Calculated properties

Compound; Space group; Functional; Magnetization M [Bohr magnetons per atom]
Ta36InSi17C18; #187; r2SCAN; 0.00